Calculated properties

Compound & Symmetry & Functional & Result \\
\hline
orthorhombic RbBeScTe$_{3}$ & Cmcm, no. 63 & r²SCAN+rVV10 & Te 5p PDOS per atom integrated over occupied states 4.6; centre of gravity of the occupied Te 5p states with respect to the top of the valence band -2.36 eV \\
La3OS3 & Pnma & r²SCAN & S 3p PDOS per atom integrated over occupied states 4.6; centre of gravity of the occupied S 3p states with respect to the top of the valence band -4.06 eV \\
Ag6Zn5Sn & P2/m & r²SCAN & Ag 4d PDOS per atom integrated over occupied states 9.8; mean energy of the filled silver 4d states measured from the Fermi level -5.43 eV; Zn 3d PDOS per atom integrated over occupied states 10; mean energy of the filled zinc 3d states measured from the Fermi level -7.89 eV; Sn 5s PDOS per atom integrated over occupied states 1.7; mean energy of the filled tin 5s states measured from the Fermi level -7.80 eV \\
triclinic MgMn$_{2}$(PO$_{4}$)$_{2}$F$_{2}$ & P1, no. 1 & r²SCAN+U & F 2p PDOS per atom integrated over occupied states 5.7; centre of gravity of the occupied F 2p states with respect to the top of the valence band -4.28 eV \\
orthorhombic Ti$_{4}$Mn$_{3}$Ru & Pmmm, no. 47 & r²SCAN & Ti 3d PDOS per atom integrated over occupied states 2.9; mean energy of the filled titanium 3d states measured from the Fermi level -1.91 eV; Mn 3d PDOS per atom integrated over occupied states 5.9; mean energy of the filled manganese 3d states measured from the Fermi level -1.92 eV; Ru 4d PDOS per atom integrated over occupied states 7.4; mean energy of the filled ruthenium 4d states measured from the Fermi level -2.87 eV \\
triclinic C$_{15}$H$_{15}$MnN$_{4}$O$_{5}$ & P$\bar{1}$, no. 2 & r²SCAN+rVV10 & N 2p PDOS per atom integrated over occupied states 3.2; centre of gravity of the occupied N 2p states with respect to the top of the valence band -5.44 eV; H 1s PDOS per atom integrated over occupied states 0.6; centre of gravity of the occupied H 1s states with respect to the top of the valence band -5.28 eV \\
Na3RhTi2S6 & C2/m & r²SCAN & Rh 4d PDOS per atom integrated over occupied states 7.8; centre of gravity of the occupied Rh 4d states with respect to the top of the valence band -3.58 eV; Ti 3d PDOS per atom integrated over occupied states 2.7; centre of gravity of the occupied Ti 3d states with respect to the top of the valence band -3.06 eV; S 3p PDOS per atom integrated over occupied states 4.8; centre of gravity of the occupied S 3p states with respect to the top of the valence band -4.15 eV \\
tetragonal CaHfO$_{3}$ & P4/mbm, no. 127 & r²SCAN & Hf 5d PDOS per atom integrated over occupied states 1.8; centre of gravity of the occupied Hf 5d states with respect to the top of the valence band -3.06 eV; O 2p PDOS per atom integrated over occupied states 5.1; centre of gravity of the occupied O 2p states with respect to the top of the valence band -1.95 eV \\
triclinic La$_{2}$Sb$_{2}$O$_{7}$ & P1, no. 1 & r²SCAN & La 5d PDOS per atom integrated over occupied states 1.1; centre of gravity of the occupied La 5d states with respect to the top of the valence band -3.02 eV; La 4f PDOS per atom integrated over occupied states 0.2; centre of gravity of the occupied La 4f states with respect to the top of the valence band -2.01 eV; Sb 5s PDOS per atom integrated over occupied states 1.1; centre of gravity of the occupied Sb 5s states with respect to the top of the valence band -7.06 eV \\
orthorhombic Sc$_{6}$Pd$_{5}$Zn & Cmmm, no. 65 & r²SCAN & Sc 3d PDOS per atom integrated over occupied states 1.8; mean energy of the filled scandium 3d states measured from the Fermi level -2.27 eV; Pd 4d PDOS per atom integrated over occupied states 9.3; mean energy of the filled palladium 4d states measured from the Fermi level -3.69 eV; Zn 3d PDOS per atom integrated over occupied states 9.9; mean energy of the filled zinc 3d states measured from the Fermi level -7.45 eV \\
orthorhombic La$_{3}$Ni$_{3}$Ge$_{2}$ & Cmcm, no. 63 & r²SCAN & Ge 4s PDOS per atom integrated over occupied states 1.4; mean energy of the filled germanium 4s states measured from the Fermi level -8.60 eV; Ge 4p PDOS per atom integrated over occupied states 3.1; mean energy of the filled germanium 4p states measured from the Fermi level -2.48 eV \\
rhombohedral AgInSe$_{2}$ & R$\bar{3}$m, no. 166 & r²SCAN & Ag 4d PDOS per atom integrated over occupied states 9.9; mean energy of the filled silver 4d states measured from the Fermi level -3.44 eV; In 5s PDOS per atom integrated over occupied states 1.0; mean energy of the filled indium 5s states measured from the Fermi level -5.69 eV; In 5p PDOS per atom integrated over occupied states 1.6; Se 4p PDOS per atom integrated over occupied states 4.7 \\
Y4GaAsSe2 & P2/m & r²SCAN & Y 4d PDOS per atom integrated over occupied states 2.0; Ga 4s PDOS per atom integrated over occupied states 1.2; mean energy of the filled gallium 4s states measured from the Fermi level -5.94 eV; Ga 4p PDOS per atom integrated over occupied states 2.5; mean energy of the filled gallium 4p states measured from the Fermi level -1.04 eV; As 4s PDOS per atom integrated over occupied states 1.5 \\
hexagonal Sc$_{3}$In & P6$_{3}$/mmc, no. 194 & r²SCAN & Sc 3d PDOS per atom integrated over occupied states 1.8; mean energy of the filled scandium 3d states measured from the Fermi level -1.09 eV; In 5s PDOS per atom integrated over occupied states 1.2; mean energy of the filled indium 5s states measured from the Fermi level -5.89 eV; In 5p PDOS per atom integrated over occupied states 2.9; mean energy of the filled indium 5p states measured from the Fermi level -1.91 eV \\
tetragonal Ba$_{2}$RuRhSi$_{2}$ & P$\bar{4}$m2, no. 115 & r²SCAN+rVV10 & Si 3p PDOS per atom integrated over occupied states 3.1; mean energy of the filled silicon 3p states measured from the Fermi level -2.90 eV \\
tetragonal Ce$_{2}$FeIr$_{3}$Si$_{4}$ & P$\bar{4}$m2, no. 115 & r²SCAN & Ce 5d PDOS per atom integrated over occupied states 2.4; mean energy of the filled cerium 5d states measured from the Fermi level -3.09 eV; Ce 4f PDOS per atom integrated over occupied states 1.1; mean energy of the filled cerium 4f states measured from the Fermi level -0.57 eV; Fe 3d PDOS per atom integrated over occupied states 7.0; mean energy of the filled iron 3d states measured from the Fermi level -1.70 eV \\
monoclinic Y$_{5}$SiS$_{5}$ & C2/m, no. 12 & r²SCAN & Y 4d PDOS per atom integrated over occupied states 1.9; Si 3p PDOS per atom integrated over occupied states 3.3; mean energy of the filled silicon 3p states measured from the Fermi level -1.93 eV; S 3p PDOS per atom integrated over occupied states 4.7; mean energy of the filled sulfur 3p states measured from the Fermi level -4.27 eV \\
RaY2Si2O7F2 & P-1 & r²SCAN & Y 4d PDOS per atom integrated over occupied states 1.1; centre of gravity of the occupied Y 4d states with respect to the top of the valence band -3.09 eV; Si 3p PDOS per atom integrated over occupied states 0.9; centre of gravity of the occupied Si 3p states with respect to the top of the valence band -3.97 eV; O 2p PDOS per atom integrated over occupied states 5.1; centre of gravity of the occupied O 2p states with respect to the top of the valence band -2.34 eV \\
monoclinic Y$_{2}$Ru$_{2}$Ga$_{2}$C & C2/m, no. 12 & r²SCAN & Ga 4p PDOS per atom integrated over occupied states 2.3; mean energy of the filled gallium 4p states measured from the Fermi level -2.45 eV; C 2p PDOS per atom integrated over occupied states 3.0; mean energy of the filled carbon 2p states measured from the Fermi level -4.46 eV \\
rhombohedral AgNb$_{4}$S$_{8}$ & R3m, no. 160 & r²SCAN+rVV10 & Ag 4d PDOS per atom integrated over occupied states 9.8; mean energy of the filled silver 4d states measured from the Fermi level -4.47 eV; Nb 4d PDOS per atom integrated over occupied states 4.0; S 3p PDOS per atom integrated over occupied states 4.4; mean energy of the filled sulfur 3p states measured from the Fermi level -3.43 eV \\
monoclinic PdPtCl$_{6}$ & C2/m, no. 12 & r²SCAN+rVV10 & Pd 4d PDOS per atom integrated over occupied states 8.7; centre of gravity of the occupied Pd 4d states with respect to the top of the valence band -2.55 eV; Pt 5d PDOS per atom integrated over occupied states 8.1; centre of gravity of the occupied Pt 5d states with respect to the top of the valence band -4.29 eV; Cl 3p PDOS per atom integrated over occupied states 5.3; centre of gravity of the occupied Cl 3p states with respect to the top of the valence band -3.25 eV \\
tetragonal Sc$_{5}$Ga$_{2}$Al & I4/mcm, no. 140 & r²SCAN & Sc 3d PDOS per atom integrated over occupied states 1.7; mean energy of the filled scandium 3d states measured from the Fermi level -1.34 eV; Ga 4s PDOS per atom integrated over occupied states 1.2; mean energy of the filled gallium 4s states measured from the Fermi level -6.54 eV; Ga 4p PDOS per atom integrated over occupied states 2.8; mean energy of the filled gallium 4p states measured from the Fermi level -2.04 eV \\
tetragonal Rh$_{5}$PtGa$_{4}$ & P4/mmm, no. 123 & r²SCAN & Rh 4d PDOS per atom integrated over occupied states 8.4; mean energy of the filled rhodium 4d states measured from the Fermi level -2.90 eV; Pt 5d PDOS per atom integrated over occupied states 8.9; mean energy of the filled platinum 5d states measured from the Fermi level -2.87 eV; Ga 4s PDOS per atom integrated over occupied states 1.0; mean energy of the filled gallium 4s states measured from the Fermi level -8.09 eV \\
cubic Sc$_{6}$BBi$_{2}$ & Fm$\bar{3}$m, no. 225 & r²SCAN & Bi 6p PDOS per atom integrated over occupied states 3.9; mean energy of the filled bismuth 6p states measured from the Fermi level -3.50 eV \\